Computed values

| crystal | symmetry | system | method | remark | result |
|---|---|---|---|---|---|
| NpHBr₂ | P6₃/mmc | - | HSE06 | - | calculated band gap 3.27 eV |
| Na5BiO5 | C2/m | - | r2SCAN | - | volume 13.7 Å³ per atom |
| UIrSn | P-62m | - | r²SCAN+rVV10 | - | calculated band gap 0.00 eV |
| MgZn₄Te₅ | P3m1 | copper interstitial (Cuᵢ) | r²SCAN+rVV10 | may include the filling of a band | binding energy of one added Cu atom -2.33 eV |
| Cd₄BeS₅ | I4̄ | - | r2SCAN | - | volume 22.6 Å³ per atom |
| Cs2Zn3S4 | Ibam | - | r²SCAN+rVV10 | - | net moment 0.00 μB per atom |
| Ruddlesden–Popper Sr3Ti2O7 | I4/mmm | (001) surface | DD-RSH-CAM, as a correction to r²SCAN+rVV10 | - | ionisation energy by DD-RSH-CAM 5.26 eV; electron affinity by DD-RSH-CAM 0.61 eV |
| Na6CoF8 | Fm-3m | - | HSE06 | - | energy of formation -2.77 eV per atom |